Simulation summary

r2SCAN+rVV10 run on Cu (111), bare, reaction [C8H20NSi]* + HfCl4 → Cl* + [C8H20NSi]HfCl3* at a full inhibitor layer of butyl(dimethylamino)dimethylsilane (bound by SiMe2(nBu)(NMe2) → SiC8H20N* + ½ H2; 1.3 per nm²), surface cell area 1.48 nm² finished: partial charge of the reacting Cu atom at the transition state from Bader analysis = 0.13 e, partial charge of the reacting N atom at the transition state from Bader analysis = -1.44 e, partial charge of the reacting Hf atom at the transition state from Bader analysis = 2.40 e, partial charge of the reacting Cl atom at the transition state from Bader analysis = -0.67 e